First-principles data

CuCoMgO3 in No. 31 by GGA-PBEsol (remark: doubtful: the cell and its end members may not have kept one structure) => mixing energy relative to MgCu2O3 and MgCo2O3 in the Pmmn structure 11.51 meV per atom